First-principles data

hybrid DFT (HSE06) run on HCuOF (#14), neutral V_O, 32-atom cell finished: avg. 1NN radial relaxation around the defect (+ outward, − inward) = 0.178 Å, maximum host-atom displacement Δr_max = 0.634 Å
DFT (r2SCAN) run on Ti3Au4 (#139), neutral V_Au (10-fold site), 35-atom cell finished: avg. 1NN radial relaxation around the defect (+ outward, − inward) = -0.075 Å, maximum host-atom displacement Δr_max = 0.109 Å
DFT (r2SCAN) run on Sc6O (#162), neutral V_Sc, 28-atom cell finished: avg. 1NN radial relaxation around the defect (+ outward, − inward) = 0.213 Å, maximum host-atom displacement Δr_max = 0.213 Å
DFT (r2SCAN) run on Ti2Ta2Ge3Si5 (#5), neutral V_Si (next to 1 Ge, 4 Si, 3 Ta and 2 Ti), 24-atom cell finished: avg. 1NN radial relaxation around the defect (+ outward, − inward) = -0.013 Å, maximum host-atom displacement Δr_max = 0.157 Å
rVV10 run on Ta2WVS8 (#156), neutral vanadium antisite on the Ta site (site 1 of 2), 36-atom cell finished: avg. 1NN radial relaxation around the defect (+ outward, − inward) = -0.058 Å, maximum host-atom displacement Δr_max = 0.059 Å
DFT (r2SCAN) run on Pb6SeTe5 (Pmmm), neutral Te vacancy (site 3 of 3), 24-atom cell finished: avg. 1NN radial relaxation around the defect (+ outward, − inward) = -0.136 Å, maximum host-atom displacement Δr_max = 0.517 Å
DFT (r2SCAN) run on Ca2GaBi4 (I4/mmm), neutral Bi-on-Ca antisite, 28-atom cell finished: avg. 1NN radial relaxation around the defect (+ outward, − inward) = -0.011 Å, maximum host-atom displacement Δr_max = 0.032 Å
DFT (r2SCAN) run on yttrium nickelate (#167), neutral Ni_Y, 40-atom cell (remark: doubtful: the cell's symmetry or starting geometry may have kept it from a lower structure) finished: avg. 1NN radial relaxation around the defect (+ outward, − inward) = -0.237 Å, maximum host-atom displacement Δr_max = 0.237 Å
DFT (r2SCAN) run on CaAuZn2Ge (#107), neutral V_Au, 25-atom cell finished: avg. 1NN radial relaxation around the defect (+ outward, − inward) = -0.102 Å, maximum host-atom displacement Δr_max = 0.140 Å
DFT (r2SCAN) run on Ti2Ir2Co2ZnAl (#115), neutral Zn_Ti (site 1 of 2), 32-atom cell finished: avg. 1NN radial relaxation around the defect (+ outward, − inward) = 0.001 Å, maximum host-atom displacement Δr_max = 0.024 Å
DFT (r2SCAN) run on ScRhNi4 (#216), neutral V_Rh, 24-atom cell finished: avg. 1NN radial relaxation around the defect (+ outward, − inward) = 0.027 Å, maximum host-atom displacement Δr_max = 0.065 Å
DFT (r2SCAN) run on TiNb4WC4 (#2), neutral V_Nb (site 2 of 2), 30-atom cell finished: avg. 1NN radial relaxation around the defect (+ outward, − inward) = 0.011 Å, maximum host-atom displacement Δr_max = 0.102 Å
DFT (r2SCAN) run on Hf3TiN4 (#65), neutral V_N (next to 4 Hf and 2 Ti), 32-atom cell finished: avg. 1NN radial relaxation around the defect (+ outward, − inward) = 0.044 Å, maximum host-atom displacement Δr_max = 0.090 Å
DFT (PBEsol) run on MnNiCu2 (#119), neutral Cu_Ni, 32-atom cell finished: avg. 1NN radial relaxation around the defect (+ outward, − inward) = 0.012 Å, maximum host-atom displacement Δr_max = 0.031 Å
DFT (r2SCAN) run on barium zinc oxysulfide (#29), neutral V_Ba, 32-atom cell finished: avg. 1NN radial relaxation around the defect (+ outward, − inward) = 0.013 Å, maximum host-atom displacement Δr_max = 0.678 Å
DFT (r2SCAN) run on Ba2SrInO (#123), neutral V_In, 40-atom cell finished: avg. 1NN radial relaxation around the defect (+ outward, − inward) = 0.073 Å, maximum host-atom displacement Δr_max = 0.234 Å
hybrid DFT (HSE06) run on LaBiO2Te (#107), neutral Bi_La, 25-atom cell finished: avg. 1NN radial relaxation around the defect (+ outward, − inward) = -0.050 Å, maximum host-atom displacement Δr_max = 0.058 Å
DFT (r2SCAN) run on Ag2Cu3Al2 (#160), neutral V_Ag (next to 9 Ag and 3 Cu), 28-atom cell (remark: doubtful: the cell, or its vacuum, may be too small for this result) finished: avg. 1NN radial relaxation around the defect (+ outward, − inward) = -0.021 Å
DFT (r2SCAN) run on Fr2Ni3S4 (#69), neutral V_Fr, 36-atom cell finished: avg. 1NN radial relaxation around the defect (+ outward, − inward) = -0.037 Å, maximum host-atom displacement Δr_max = 0.382 Å
DFT (r2SCAN) run on Mg6CuGaO8 (#123), neutral V_O (next to 2 Ga and 4 Mg), 32-atom cell finished: avg. 1NN radial relaxation around the defect (+ outward, − inward) = -0.022 Å, maximum host-atom displacement Δr_max = 0.472 Å
DFT (r2SCAN) run on Au3Ag (#25), neutral V_Ag, 32-atom cell finished: avg. 1NN radial relaxation around the defect (+ outward, − inward) = -0.042 Å, maximum host-atom displacement Δr_max = 0.080 Å
hybrid DFT (HSE06) run on SrPb2F6 (Immm), neutral F vacancy (10-fold site), 36-atom cell finished: avg. 1NN radial relaxation around the defect (+ outward, − inward) = -0.047 Å, maximum host-atom displacement Δr_max = 0.271 Å
DFT (r2SCAN) run on Cu5ZnO8 (#216), neutral Zn_Cu (4-fold site), 28-atom cell finished: avg. 1NN radial relaxation around the defect (+ outward, − inward) = 0.019 Å, maximum host-atom displacement Δr_max = 0.019 Å
DFT (r2SCAN) run on Sc4SeS3 (#221), neutral V_S, 32-atom cell finished: avg. 1NN radial relaxation around the defect (+ outward, − inward) = 0.080 Å, maximum host-atom displacement Δr_max = 0.087 Å
r²SCAN+D3(BJ) run on YCu2Sb2S2O4 (#139), neutral Sb_Cu, 44-atom cell finished: avg. 1NN radial relaxation around the defect (+ outward, − inward) = 0.229 Å, maximum host-atom displacement Δr_max = 0.241 Å
DFT (r2SCAN) run on Au2AgInSb (P3m1), neutral Ag-on-Sb antisite, 30-atom cell finished: avg. 1NN radial relaxation around the defect (+ outward, − inward) = -0.009 Å, maximum host-atom displacement Δr_max = 0.149 Å
DFT (r2SCAN) run on Mg2Pt5Sb (#55), neutral Mg_Sb, 32-atom cell finished: avg. 1NN radial relaxation around the defect (+ outward, − inward) = -0.032 Å, maximum host-atom displacement Δr_max = 0.070 Å
DFT (r2SCAN) run on VNi5 (#65), neutral Vac_V, 36-atom cell finished: avg. 1NN radial relaxation around the defect (+ outward, − inward) = -0.017 Å, maximum host-atom displacement Δr_max = 0.069 Å
DFT (r2SCAN) run on MnAu5Cu2 (Pbam), neutral Au vacancy (site 2 of 3), 32-atom cell finished: avg. 1NN radial relaxation around the defect (+ outward, − inward) = -0.067 Å, maximum host-atom displacement Δr_max = 0.171 Å
DFT (PBEsol) run on InGa2AlAs4 (#12), neutral In_Ga, 32-atom cell finished: avg. 1NN radial relaxation around the defect (+ outward, − inward) = 0.093 Å, maximum host-atom displacement Δr_max = 0.111 Å
DFT (r2SCAN) run on Pb4SSe3 (P4/mmm), neutral Se-on-Pb antisite (next to 4 S and 2 Se), 32-atom cell finished: avg. 1NN radial relaxation around the defect (+ outward, − inward) = -0.045 Å, maximum host-atom displacement Δr_max = 0.420 Å
DFT (r2SCAN) run on TiPt3Si6 (P3m1), neutral Pt vacancy (site 1 of 3), 30-atom cell finished: avg. 1NN radial relaxation around the defect (+ outward, − inward) = -0.126 Å, maximum host-atom displacement Δr_max = 0.659 Å